Calculated properties

optB86b-vdW on r2SCAN geometries run on ZrB2 (P6/mmm), nickel impurity atoms dissolved, rich limits from the elemental reference phases or the onset of spontaneous vacancy formation, neglecting secondary compound phases (remark: the same calculation in r2SCAN missed its lab check; may not be converged with the cell's size; this route is in doubt) finished: Q (V_Zr mechanism, equilibrium, Zr-rich, from the most stable site) = 13.68 eV, equilibrium activation energy for diffusion by the Zr vacancy mechanism, relative to its most stable site (B-rich limit) = 6.37 eV